r2SCAN predicts that Ga5CuNi6 (space group Cmmm) has a unscreened plasma energy of free electrons of 6.24 eV, a least unscreened plasma energy over polarisations of 5.91 eV, a lowest plasmon of 15.96 eV, a plasmonic quality −ε1/ε2 at 633 nm of 0.25, a sunlight absorbed by an opaque piece of 38 % and a daylight through a 10 nm film of 40 %. r2SCAN predicts that Al14GaZn (space group Amm2) has a unscreened plasma energy of free electrons of 9.74 eV, a least unscreened plasma energy over polarisations of 9.40 eV, a lowest plasmon of 15.70 eV, a plasmonic quality −ε1/ε2 at 633 nm of 2.7, a sunlight absorbed by an opaque piece of 8 % and a daylight through a 10 nm film of 7 %. r2SCAN gives IrHf6Sb2 (space group P-62m) a unscreened plasma energy of free electrons of 3.53 eV, a least unscreened plasma energy over polarisations of 1.86 eV, a lowest plasmon of 18.17 eV, a sunlight absorbed by an opaque piece of 45 %, a daylight through a 10 nm film of 22 % and a width of hyperbolic range of 0.00 eV. r2SCAN gives Al4Pt3RuLa2 (space group P-4m2) a unscreened plasma energy of free electrons of 3.75 eV, a least unscreened plasma energy over polarisations of 2.95 eV, a lowest plasmon of 14.15 eV, a plasmonic quality −ε1/ε2 at 633 nm of 0.20, a sunlight absorbed by an opaque piece of 41 % and a daylight through a 10 nm film of 26 %. r2SCAN gives LaAg3 (space group P63/mmc) a unscreened plasma energy of free electrons of 3.89 eV, a least unscreened plasma energy over polarisations of 3.80 eV, a lowest plasmon of 9.51 eV, a plasmonic quality −ε1/ε2 at 633 nm of 1.1, a sunlight absorbed by an opaque piece of 36 % and a daylight through a 10 nm film of 41 %. r2SCAN predicts that CuNi6B2 (space group Immm) has a unscreened plasma energy of free electrons of 3.06 eV, a least unscreened plasma energy over polarisations of 2.55 eV, a lowest plasmon of 16.37 eV, a plasmonic quality −ε1/ε2 at 633 nm of 0.39, a sunlight absorbed by an opaque piece of 34 % and a daylight through a 10 nm film of 22 %. r²SCAN+rVV10 gives CuHTe (space group P-1) a unscreened plasma energy of free electrons of 4.93 eV, a least unscreened plasma energy over polarisations of 0.23 eV, a lowest plasmon of 2.67 eV, a width of clear window above plasmon of 0.00 eV, a plasmonic quality −ε1/ε2 at 633 nm of 0.34 and a sunlight absorbed by an opaque piece of 51 %. r2SCAN predicts that Ga2PdLa (space group Cmmm) has a unscreened plasma energy of free electrons of 4.42 eV, a least unscreened plasma energy over polarisations of 2.48 eV, a lowest plasmon of 12.89 eV, a plasmonic quality −ε1/ε2 at 633 nm of 0.28, a sunlight absorbed by an opaque piece of 41 % and a daylight through a 10 nm film of 34 %. r2SCAN gives ZrPt2Ag (space group P4/mmm) a unscreened plasma energy of free electrons of 4.77 eV, a least unscreened plasma energy over polarisations of 3.92 eV, a lowest plasmon of 10.19 eV, an interband onset of 0.32 eV, a sunlight absorbed by an opaque piece of 49 % and a daylight through a 10 nm film of 16 %. r2SCAN predicts that Y3Mg2Au3Cd (space group Amm2) has a unscreened plasma energy of free electrons of 3.91 eV, a least unscreened plasma energy over polarisations of 3.22 eV, a lowest plasmon of 11.71 eV, a plasmonic quality −ε1/ε2 at 633 nm of 0.27, a sunlight absorbed by an opaque piece of 37 % and a daylight through a 10 nm film of 25 %. r2SCAN gives Zn2Ni (space group Pnma) a unscreened plasma energy of free electrons of 5.76 eV, a least unscreened plasma energy over polarisations of 4.47 eV, a lowest plasmon of 13.63 eV, a plasmonic quality −ε1/ε2 at 633 nm of 0.52, a sunlight absorbed by an opaque piece of 35 % and a daylight through a 10 nm film of 32 %. r²SCAN+rVV10 gives La4SbTe2S (space group P2/m) a unscreened plasma energy of free electrons of 2.88 eV, a least unscreened plasma energy over polarisations of 2.47 eV, a lowest plasmon of 13.70 eV, a sunlight absorbed by an opaque piece of 60 %, a daylight through a 10 nm film of 62 % and a width of hyperbolic range of 0.00 eV. r2SCAN gives InPtCa4 (space group C2/c) a unscreened plasma energy of free electrons of 2.47 eV, a least unscreened plasma energy over polarisations of 2.20 eV, a lowest plasmon of 9.90 eV, a plasmonic quality −ε1/ε2 at 633 nm of 0.70, a sunlight absorbed by an opaque piece of 38 % and a daylight through a 10 nm film of 41 %. r2SCAN gives Rh7Bi (space group Fm-3m) a unscreened plasma energy of free electrons of 5.73 eV, a lowest plasmon of 22.36 eV, a plasmonic quality −ε1/ε2 at 633 nm of 0.58, a sunlight absorbed by an opaque piece of 25 %, a daylight through a 10 nm film of 14 % and a mean interband ε2 from 800 to 2500 nm of 77. r2SCAN gives Zr3S (space group Cmcm) a unscreened plasma energy of free electrons of 2.62 eV, a least unscreened plasma energy over polarisations of 2.41 eV, a lowest plasmon of 7.79 eV, a sunlight absorbed by an opaque piece of 42 %, a daylight through a 10 nm film of 21 % and a width of hyperbolic range of 0.00 eV. r2SCAN predicts that InIr2Mg4Ge (space group P-6m2) has a unscreened plasma energy of free electrons of 4.80 eV, a least unscreened plasma energy over polarisations of 3.07 eV, a lowest plasmon of 14.20 eV, a plasmonic quality −ε1/ε2 at 633 nm of 0.22, a sunlight absorbed by an opaque piece of 45 % and a daylight through a 10 nm film of 36 %. r2SCAN gives Sn5Sr (space group Immm) a unscreened plasma energy of free electrons of 6.04 eV, a least unscreened plasma energy over polarisations of 3.82 eV, a lowest plasmon of 12.84 eV, a plasmonic quality −ε1/ε2 at 633 nm of 0.96, a sunlight absorbed by an opaque piece of 25 % and a daylight through a 10 nm film of 21 %. r²SCAN+rVV10 predicts that AuY8Te4Se3 (space group R-3m) has a unscreened plasma energy of free electrons of 2.73 eV, a least unscreened plasma energy over polarisations of 2.35 eV, a lowest plasmon of 15.77 eV, a sunlight absorbed by an opaque piece of 56 %, a daylight through a 10 nm film of 56 % and a width of hyperbolic range of 0.00 eV. r2SCAN gives GaIn4Ba (space group Cmcm) a unscreened plasma energy of free electrons of 4.60 eV, a least unscreened plasma energy over polarisations of 4.14 eV, a lowest plasmon of 10.71 eV, a plasmonic quality −ε1/ε2 at 633 nm of 0.75, a sunlight absorbed by an opaque piece of 26 % and a daylight through a 10 nm film of 20 %. r²SCAN+rVV10 gives Pt2PdBa6 (space group P-31m) a unscreened plasma energy of free electrons of 2.47 eV, a least unscreened plasma energy over polarisations of 2.32 eV, a lowest plasmon of 5.97 eV, a plasmonic quality −ε1/ε2 at 633 nm of 0.21, a sunlight absorbed by an opaque piece of 55 % and a daylight through a 10 nm film of 51 %. r2SCAN gives Cr4WSc (space group F-43m) a unscreened plasma energy of free electrons of 4.49 eV, a lowest plasmon of 10.58 eV, a sunlight absorbed by an opaque piece of 37 %, a daylight through a 10 nm film of 9 % and a mean interband ε2 from 800 to 2500 nm of 30. r2SCAN predicts that half-Heusler SnCoZr has a unscreened plasma energy of free electrons of 2.87 eV, a lowest plasmon of 15.32 eV, a sunlight absorbed by an opaque piece of 56 %, a daylight through a 10 nm film of 25 % and a mean interband ε2 from 800 to 2500 nm of 11. r2SCAN gives Y3Se2S (space group Immm) a unscreened plasma energy of free electrons of 5.24 eV, a least unscreened plasma energy over polarisations of 3.54 eV, a lowest plasmon of 2.79 eV, a width of clear window above plasmon of 0.00 eV, a plasmonic quality −ε1/ε2 at 633 nm of 1.8 and a sunlight absorbed by an opaque piece of 32 %. r2SCAN predicts that Nb5HfC4 (space group C2/m) has a unscreened plasma energy of free electrons of 3.05 eV, a least unscreened plasma energy over polarisations of 2.27 eV, a lowest plasmon of 22.37 eV, a sunlight absorbed by an opaque piece of 46 %, a daylight through a 10 nm film of 24 % and a width of hyperbolic range of 0.00 eV. r2SCAN predicts that Cu5AuZn4 (space group P4/mmm) has a unscreened plasma energy of free electrons of 8.56 eV, a least unscreened plasma energy over polarisations of 7.94 eV, a lowest plasmon of 12.67 eV, a plasmonic quality −ε1/ε2 at 633 nm of 4.7, a sunlight absorbed by an opaque piece of 18 % and a daylight through a 10 nm film of 53 %. r2SCAN predicts that CuPt6Rh (space group P4/mmm) has a unscreened plasma energy of free electrons of 5.99 eV, a least unscreened plasma energy over polarisations of 5.14 eV, a plasmonic quality −ε1/ε2 at 633 nm of 0.85, a sunlight absorbed by an opaque piece of 23 %, a daylight through a 10 nm film of 16 % and a width of hyperbolic range of 0.00 eV. r2SCAN predicts that Zn4Sr3Ge2 (space group C2/m) has a unscreened plasma energy of free electrons of 3.34 eV, a least unscreened plasma energy over polarisations of 2.67 eV, a lowest plasmon of 11.66 eV, a plasmonic quality −ε1/ε2 at 633 nm of 0.29, a sunlight absorbed by an opaque piece of 50 % and a daylight through a 10 nm film of 36 %. r2SCAN gives MoHf6Sb2 (space group P-62m) a unscreened plasma energy of free electrons of 2.40 eV, a least unscreened plasma energy over polarisations of 1.78 eV, a lowest plasmon of 18.29 eV, a sunlight absorbed by an opaque piece of 43 %, a daylight through a 10 nm film of 22 % and a width of hyperbolic range of 0.00 eV. r2SCAN predicts that Y3Ir2Cu2Si4 (space group Immm) has a unscreened plasma energy of free electrons of 3.92 eV, a least unscreened plasma energy over polarisations of 3.79 eV, a lowest plasmon of 17.34 eV, a sunlight absorbed by an opaque piece of 50 %, a daylight through a 10 nm film of 35 % and a width of hyperbolic range of 0.00 eV. r2SCAN gives ZrPt5Al (space group P4/mmm) a unscreened plasma energy of free electrons of 4.38 eV, a least unscreened plasma energy over polarisations of 3.00 eV, a lowest plasmon of 20.15 eV, a sunlight absorbed by an opaque piece of 44 %, a daylight through a 10 nm film of 11 % and a width of hyperbolic range of 0.20 eV. r²SCAN+rVV10 gives PdTa2Se4S2 (space group C2/m) a unscreened plasma energy of free electrons of 1.92 eV, a least unscreened plasma energy over polarisations of 0.38 eV, a lowest plasmon of 20.78 eV, a sunlight absorbed by an opaque piece of 63 %, a daylight through a 10 nm film of 41 % and a width of hyperbolic range of 0.00 eV. r2SCAN predicts that LaIr2Ge (space group I41/amd) has a unscreened plasma energy of free electrons of 1.98 eV, a least unscreened plasma energy over polarisations of 1.72 eV, a lowest plasmon of 14.77 eV, a sunlight absorbed by an opaque piece of 47 %, a daylight through a 10 nm film of 21 % and a width of hyperbolic range of 0.00 eV.